Computed values

Compound	Symmetry	Case	Theory	Remark	Result
Al2PSb	Pmc21	substitutional zinc on the aluminum site (ZnAl) (site 2 of 2), sublattice concentration 1/16	DFT-HSE06	doubtful: it includes the strain energy of another functional's geometry	substitution energy 1.05 eV
Ti2Mo2S5Se3	P3m1	neutral molybdenum vacancy defect (VMo) (next to 3 S and 3 Se), cell size N_atoms = 36	HSE06+D3(BJ)	-	density of states within about 0.4 eV of the Fermi level 0.239 states/eV per atom